Calculated properties

PBE0-D4//rev-vdW-DF2 predicts that Mo2O2Cl8 in solid form (molecular solid, P-1, 1 f.u. per primitive cell) (remark: the same calculation in rev-vdW-DF2 missed its lab check on differences between like compounds; melting and decomposition are ignored) has a log10 VP (Pa, -25 °C) of 0.7, a log10 VP (Pa, 25 °C) of 3.1, a log10 VP (Pa, 75 °C) of 4.8 and a sublimation temperature at 1 Torr vapor pressure of 275 K.

PBE0-D4//rev-vdW-DF2 predicts that BiI3 in solid form (sheet structure in R-3, primitive cell of 2 formula units) (remark: the same calculation in rev-vdW-DF2 missed its lab check on differences between like compounds; melting and decomposition are ignored) has a log10 VP (Pa, 25 °C) of -13.4, a log10 VP (Pa, 300 °C) of 0.0, a log10 VP (Pa, 350 °C) of 1.2, a log10 VP (Pa, 400 °C) of 2.1 and a sublimation temperature at 1 Torr vapor pressure of 672 K.

r2SCAN+rVV10//rev-vdW-DF2 gives solid W(C4H6)(CO)4 (C4H6 has SMILES C=CC=C) (P-1 molecular solid, 2 f.u. in each primitive cell, hypothetical packing borrowed from the analogous chromium compound) (remark: the same calculation in rev-vdW-DF2 missed its lab check on differences between like compounds; melting and decomposition are ignored) a log10 VP (Pa, 0 °C) of -1.6, a log10 VP (Pa, 25 °C) of -0.2, a log10 VP (Pa, 50 °C) of 1.0, a log10 VP (Pa, 100 °C) of 3.0 and a sublimation temperature at 1 Torr vapor pressure of 349 K.

r2SCAN-D4//rev-vdW-DF2 gives solid Os2(C5HF6N2)2(CO)6 (C5HF6N2 has SMILES FC(F)(F)c1cc(C(F)(F)F)[n-]n1) (molecular crystal, sp. gr. P-421m, Z(primitive) = 2) (remark: the same calculation in rev-vdW-DF2 missed its lab check on differences between like compounds; melting and decomposition are ignored; this method overstates metal-organics' vapor pressures, on average over tenfold) a log10 VP (Pa, 25 °C) of -2.9, a log10 VP (Pa, 50 °C) of -1.3, a log10 VP (Pa, 100 °C) of 1.3, a log10 VP (Pa, 150 °C) of 3.3 and a sublimation temperature at 1 Torr vapor pressure of 392 K.

rev-vdW-DF2 predicts that Nb2Br10 in solid form (molecular solid, P-1, 1 f.u. per primitive cell) (remark: this method missed its lab check on differences between like compounds; melting and decomposition are ignored; this functional's sublimation energies depend on the pseudopotentials) has a log10 VP (Pa, 25 °C) of -2.4, a log10 VP (Pa, 75 °C) of 0.1, a log10 VP (Pa, 125 °C) of 1.9, a log10 VP (Pa, 175 °C) of 3.4 and a sublimation temperature at 1 Torr vapor pressure of 405 K.

r2SCAN-D4//rev-vdW-DF2 gives solid Zr2(C6H18N4Si)2(NMe2)4 (C6H18N4Si has SMILES CN(C)[Si]([N-2])(N(C)C)N(C)C) (molecular crystal, sp. gr. C2/c, Z(primitive) = 2) (remark: the same calculation in rev-vdW-DF2 missed its lab check on differences between like compounds; melting and decomposition are ignored; this method overstates metal-organics' vapor pressures, on average over tenfold) a log10 VP (Pa, 25 °C) of -6.5, a log10 VP (Pa, 175 °C) of 2.3, a log10 VP (Pa, 225 °C) of 4.0, a log10 VP (Pa, 275 °C) of 5.5 and a sublimation temperature at 1 Torr vapor pressure of 443 K.

rev-vdW-DF2 predicts that solid Al2(NHtBu)2Cl4 (molecular crystal, space group P21/c, 2 formula units per primitive cell, hypothetical packing copied from the Ga analogue) (remark: this method missed its lab check on differences between like compounds; melting and decomposition are ignored; this method overstates metal-organics' vapor pressures, on average over tenfold; a very soft mode may overstate the entropy and pressure; this functional's sublimation energies depend on the pseudopotentials) has a log10 VP (Pa, 25 °C) of -3.7, a log10 VP (Pa, 100 °C) of 0.4, a log10 VP (Pa, 150 °C) of 2.3, a log10 VP (Pa, 200 °C) of 3.8 and a sublimation temperature at 1 Torr vapor pressure of 418 K.

PBE0-D4//rev-vdW-DF2 gives solid Ta(C2H6Te)Cl5 (C2H6Te has SMILES C[Te]C) (molecular crystal, space group Cmc21, 2 formula units per primitive cell) (remark: the same calculation in rev-vdW-DF2 missed its lab check on differences between like compounds; melting and decomposition are ignored; this method overstates metal-organics' vapor pressures, on average over tenfold) a log10 VP (Pa, 25 °C) of -0.8, a log10 VP (Pa, 75 °C) of 1.6, a log10 VP (Pa, 125 °C) of 3.3, a log10 VP (Pa, 175 °C) of 4.7 and a sublimation temperature at 1 Torr vapor pressure of 362 K.

r2SCAN-D4//rev-vdW-DF2 gives SbI3 in solid form (molecular crystal, sp. gr. R-3, Z(primitive) = 2) (remark: the same calculation in rev-vdW-DF2 missed its lab check on differences between like compounds; melting and decomposition are ignored; the crystal's bond lengths may be wrong, to judge by measurements; the molecule's bonding changes as it leaves the crystal) a log10 VP (Pa, 25 °C) of -1.2, a log10 VP (Pa, 200 °C) of 4.6, a log10 VP (Pa, 250 °C) of 5.5, a log10 VP (Pa, 300 °C) of 6.3 and a sublimation temperature at 1 Torr vapor pressure of 378 K.

rev-vdW-DF2 predicts that solid Ru(C5H5)(CO)2Cl (molecular crystal, space group P21/c, 4 formula units per primitive cell) (remark: this method missed its lab check on differences between like compounds; melting and decomposition are ignored; this method overstates metal-organics' vapor pressures, on average over tenfold; this functional's sublimation energies depend on the pseudopotentials) has a log10 VP (Pa, 25 °C) of -1.2, a log10 VP (Pa, 50 °C) of 0.1, a log10 VP (Pa, 100 °C) of 2.1, a log10 VP (Pa, 150 °C) of 3.7 and a sublimation temperature at 1 Torr vapor pressure of 373 K.

r2SCAN+rVV10//rev-vdW-DF2 gives Ga2Br6 in solid form (molecular crystal, sp. gr. P21/c, Z(primitive) = 2) (remark: the same calculation in rev-vdW-DF2 missed its lab check on differences between like compounds; melting and decomposition are ignored; a very soft mode may overstate the entropy and pressure) a log10 VP (Pa, 25 °C) of -0.6, a log10 VP (Pa, 50 °C) of 0.6, a log10 VP (Pa, 100 °C) of 2.6, a log10 VP (Pa, 150 °C) of 4.2 and a sublimation temperature at 1 Torr vapor pressure of 359 K.

r2SCAN-D4//rev-vdW-DF2 gives Ta2Cl10 in solid form (molecular crystal, sp. gr. C2/m, Z(primitive) = 3) (remark: the same calculation in rev-vdW-DF2 missed its lab check on differences between like compounds; melting and decomposition are ignored) a log10 VP (Pa, 25 °C) of 3.1, a log10 VP (Pa, 75 °C) of 4.8, a log10 VP (Pa, 125 °C) of 6.1 and a sublimation temperature at 1 Torr vapor pressure of 275 K.

rev-vdW-DF2 gives solid Co(tBu-amd)2 (molecular crystal, space group Aea2, 2 formula units per primitive cell) (remark: this method missed its lab check on differences between like compounds; melting and decomposition are ignored; this method overstates metal-organics' vapor pressures, on average over tenfold; a very soft mode may overstate the entropy and pressure; this functional's sublimation energies depend on the pseudopotentials) a log10 VP (Pa, 25 °C) of -1.4, a log10 VP (Pa, 75 °C) of 1.7, a log10 VP (Pa, 125 °C) of 3.9 and a sublimation temperature at 1 Torr vapor pressure of 357 K.

r2SCAN-D4//rev-vdW-DF2 predicts that solid C5H10Si (SMILES C#C[Si](C)(C)C) (crystalline molecular solid of P21 symmetry, 6 formula units per primitive unit cell) (remark: the same calculation in rev-vdW-DF2 missed its lab check on differences between like compounds; melting and decomposition are ignored) has a log10 VP (Pa, -100 °C) of 0.3, a log10 VP (Pa, -50 °C) of 3.4, a log10 VP (Pa, 0 °C) of 5.3, a log10 VP (Pa, 25 °C) of 6.0 and a sublimation temperature at 1 Torr vapor pressure of 199 K.

PBE0-D4//rev-vdW-DF2 predicts that solid Zn(C14H28N3OS)2 (C14H28N3OS has SMILES CC(C)N(C(=O)N=C([S-])N(C(C)C)C(C)C)C(C)C) (molecular crystal, space group P21, 2 formula units per primitive cell) (remark: the same calculation in rev-vdW-DF2 missed its lab check on differences between like compounds; melting and decomposition are ignored; this method overstates metal-organics' vapor pressures, on average over tenfold; a very soft mode may overstate the entropy and pressure) has a log10 VP (Pa, 25 °C) of -5.5, a log10 VP (Pa, 200 °C) of 4.1, a log10 VP (Pa, 250 °C) of 5.6, a log10 VP (Pa, 300 °C) of 6.8 and a sublimation temperature at 1 Torr vapor pressure of 422 K.

PBE0-D4//rev-vdW-DF2 gives solid Ga(NMe3)H3 (molecular crystal, space group R3) (remark: the same calculation in rev-vdW-DF2 missed its lab check on differences between like compounds; melting and decomposition are ignored; this method overstates metal-organics' vapor pressures, on average over tenfold) a log10 VP (Pa, -50 °C) of -1.1, a log10 VP (Pa, 0 °C) of 1.6, a log10 VP (Pa, 25 °C) of 2.6, a log10 VP (Pa, 50 °C) of 3.5 and a sublimation temperature at 1 Torr vapor pressure of 285 K.

r2SCAN-D4//rev-vdW-DF2 predicts that solid C22H49N3Si3 (SMILES C[Si](C)(C)N(C(=NC1CCCCC1)N([Si](C)(C)C)[Si](C)(C)C)C1CCCCC1) (molecular crystal, sp. gr. P-1, Z(primitive) = 2) (remark: the same calculation in rev-vdW-DF2 missed its lab check on differences between like compounds; melting and decomposition are ignored) has a log10 VP (Pa, 25 °C) of -3.0, a log10 VP (Pa, 150 °C) of 3.0, a log10 VP (Pa, 200 °C) of 4.5, a log10 VP (Pa, 250 °C) of 5.7 and a sublimation temperature at 1 Torr vapor pressure of 398 K.

PBE0-D4//rev-vdW-DF2 gives Co(SiF3)(CO)4 in solid form (molecular crystal, space group Cmce, 4 formula units per primitive cell) (remark: the same calculation in rev-vdW-DF2 missed its lab check on differences between like compounds; melting and decomposition are ignored; this method overstates metal-organics' vapor pressures, on average over tenfold) a log10 VP (Pa, -75 °C) of -2.4, a log10 VP (Pa, -25 °C) of 1.2, a log10 VP (Pa, 25 °C) of 3.5 and a sublimation temperature at 1 Torr vapor pressure of 267 K.

r2SCAN-D4//rev-vdW-DF2 predicts that Nb2Cl10 in solid form (molecular crystal, sp. gr. P21/c, Z(primitive) = 2) (remark: the same calculation in rev-vdW-DF2 missed its lab check on differences between like compounds; melting and decomposition are ignored) has a log10 VP (Pa, 0 °C) of 2.0, a log10 VP (Pa, 25 °C) of 3.1, a log10 VP (Pa, 50 °C) of 4.0, a log10 VP (Pa, 100 °C) of 5.4 and a sublimation temperature at 1 Torr vapor pressure of 275 K.

r2SCAN+rVV10//rev-vdW-DF2 gives Ga2(NiPr2)2H4 in solid form (C2/c molecular solid, 2 f.u. in each primitive cell, hypothetical packing borrowed from the analogous aluminum compound) (remark: the same calculation in rev-vdW-DF2 missed its lab check on differences between like compounds; melting and decomposition are ignored; a very soft mode may overstate the entropy and pressure) a log10 VP (Pa, 25 °C) of -4.0, a log10 VP (Pa, 100 °C) of 0.0, a log10 VP (Pa, 150 °C) of 1.9, a log10 VP (Pa, 200 °C) of 3.4 and a sublimation temperature at 1 Torr vapor pressure of 429 K.

r2SCAN-D4//rev-vdW-DF2 predicts that solid Zn(hmds)2 (molecular crystal, sp. gr. P21/c, Z(primitive) = 4) (remark: the same calculation in rev-vdW-DF2 missed its lab check on differences between like compounds; melting and decomposition are ignored; this method overstates metal-organics' vapor pressures, on average over tenfold; a very soft mode may overstate the entropy and pressure) has a log10 VP (Pa, 25 °C) of 1.5, a log10 VP (Pa, 75 °C) of 4.0, a log10 VP (Pa, 125 °C) of 5.8 and a sublimation temperature at 1 Torr vapor pressure of 309 K.

r2SCAN-D4//rev-vdW-DF2 gives solid Ga(PMe3)ClH2 (crystalline molecular solid of P21 symmetry, 2 formula units per primitive unit cell) (remark: the same calculation in rev-vdW-DF2 missed its lab check on differences between like compounds; melting and decomposition are ignored; this method overstates metal-organics' vapor pressures, on average over tenfold) a log10 VP (Pa, 25 °C) of 0.0, a log10 VP (Pa, 75 °C) of 2.2, a log10 VP (Pa, 125 °C) of 3.8 and a sublimation temperature at 1 Torr vapor pressure of 346 K.

r2SCAN+rVV10//rev-vdW-DF2 gives Ru3(CO)12 in solid form (molecular crystal, sp. gr. P21/c, Z(primitive) = 4) (remark: the same calculation in rev-vdW-DF2 missed its lab check on differences between like compounds; melting and decomposition are ignored) a log10 VP (Pa, 0 °C) of -5.4, a log10 VP (Pa, 25 °C) of -3.3, a log10 VP (Pa, 50 °C) of -1.6, a log10 VP (Pa, 100 °C) of 1.1 and a sublimation temperature at 1 Torr vapor pressure of 395 K.

r2SCAN-D4//rev-vdW-DF2 predicts that solid W(C4H6)3 (C4H6 has SMILES C=CC=C) (molecular lattice, sp. gr. P63/m, primitive-cell Z = 2, hypothetical packing borrowed from the Mo congener, ordered version of a disordered structure) (remark: the same calculation in rev-vdW-DF2 missed its lab check on differences between like compounds; melting and decomposition are ignored; this method overstates metal-organics' vapor pressures, on average over tenfold) has a log10 VP (Pa, 25 °C) of 0.2, a log10 VP (Pa, 75 °C) of 2.3, a log10 VP (Pa, 125 °C) of 3.8, a log10 VP (Pa, 175 °C) of 4.9 and a sublimation temperature at 1 Torr vapor pressure of 344 K.

r2SCAN+rVV10//rev-vdW-DF2 predicts that solid Ga(dmap)2(Me) (molecular crystal, sp. gr. P-1, Z(primitive) = 2) (remark: the same calculation in rev-vdW-DF2 missed its lab check on differences between like compounds; melting and decomposition are ignored) has a log10 VP (Pa, 25 °C) of -2.3, a log10 VP (Pa, 50 °C) of -0.9, a log10 VP (Pa, 100 °C) of 1.5, a log10 VP (Pa, 150 °C) of 3.3 and a sublimation temperature at 1 Torr vapor pressure of 390 K.

rev-vdW-DF2 predicts that solid CH3BCl5NSi (SMILES CN(B(Cl)Cl)[Si](Cl)(Cl)Cl) (molecular crystal, sp. gr. P21/m, Z(primitive) = 2) (remark: this method missed its lab check on differences between like compounds; melting and decomposition are ignored; this functional's sublimation energies depend on the pseudopotentials) has a log10 VP (Pa, 0 °C) of 0.3, a log10 VP (Pa, 25 °C) of 1.5, a log10 VP (Pa, 50 °C) of 2.6, a log10 VP (Pa, 100 °C) of 4.3 and a sublimation temperature at 1 Torr vapor pressure of 311 K.

rev-vdW-DF2 predicts that Au(PF3)Cl in solid form (molecular crystal in the Pnma structure, primitive cell containing 4 formula units) (remark: this method missed its lab check on differences between like compounds; melting and decomposition are ignored; this functional's sublimation energies depend on the pseudopotentials) has a log10 VP (Pa, 0 °C) of 0.1, a log10 VP (Pa, 25 °C) of 1.3, a log10 VP (Pa, 50 °C) of 2.3, a log10 VP (Pa, 100 °C) of 3.9 and a sublimation temperature at 1 Torr vapor pressure of 318 K.

r2SCAN-D4//rev-vdW-DF2 gives solid Ru(acac)3 (molecular crystal, space group P21/c, 4 formula units per primitive cell, an ordered model of a disordered crystal) (remark: the same calculation in rev-vdW-DF2 missed its lab check on differences between like compounds; melting and decomposition are ignored; this method overstates metal-organics' vapor pressures, on average over tenfold; the crystal's vibrations may need more k-points) a log10 VP (Pa, 25 °C) of -4.2, a log10 VP (Pa, 100 °C) of 0.5, a log10 VP (Pa, 150 °C) of 2.6, a log10 VP (Pa, 200 °C) of 4.3 and a sublimation temperature at 1 Torr vapor pressure of 410 K.

rev-vdW-DF2 gives solid Ru(C4H6)(CO)3 (C4H6 has SMILES C=CC=C) (molecular crystal, space group Pnma, 4 formula units per primitive cell, hypothetical packing copied from the Fe analogue) (remark: this method missed its lab check on differences between like compounds; melting and decomposition are ignored; this method overstates metal-organics' vapor pressures, on average over tenfold; this functional's sublimation energies depend on the pseudopotentials) a log10 VP (Pa, -50 °C) of -1.0, a log10 VP (Pa, 0 °C) of 1.9, a log10 VP (Pa, 25 °C) of 3.0, a log10 VP (Pa, 50 °C) of 3.9 and a sublimation temperature at 1 Torr vapor pressure of 277 K.

r2SCAN+rVV10//rev-vdW-DF2 gives solid Cr(CO)6 (molecular crystal, space group Pnma, 4 formula units per primitive cell) (remark: the same calculation in rev-vdW-DF2 missed its lab check on differences between like compounds; melting and decomposition are ignored) a log10 VP (Pa, -50 °C) of -3.6, a log10 VP (Pa, 0 °C) of -0.2, a log10 VP (Pa, 25 °C) of 1.1, a log10 VP (Pa, 50 °C) of 2.2 and a sublimation temperature at 1 Torr vapor pressure of 322 K.

PBE0-D4//rev-vdW-DF2 gives the Ga(C4H10O)Cl3 crystal (C4H10O: SMILES CCOCC) (P21/c molecular solid, 4 f.u. in each primitive cell, hypothetical packing borrowed from the analogous aluminum compound) (remark: the same calculation in rev-vdW-DF2 missed its lab check on differences between like compounds; melting and decomposition are ignored; this method overstates metal-organics' vapor pressures, on average over tenfold) a log10 VP (Pa, 25 °C) of 0.6, a log10 VP (Pa, 75 °C) of 2.7, a log10 VP (Pa, 125 °C) of 4.3 and a sublimation temperature at 1 Torr vapor pressure of 333 K.

r2SCAN-D4//rev-vdW-DF2 gives solid C3H12BN (SMILES [BH3-][N+](C)(C)C) (molecular crystal, space group R3m, 1 formula unit per primitive cell) (remark: the same calculation in rev-vdW-DF2 missed its lab check on differences between like compounds; melting and decomposition are ignored) a log10 VP (Pa, 0 °C) of 1.6, a log10 VP (Pa, 25 °C) of 2.6, a log10 VP (Pa, 50 °C) of 3.5, a log10 VP (Pa, 100 °C) of 4.8 and a sublimation temperature at 1 Torr vapor pressure of 285 K.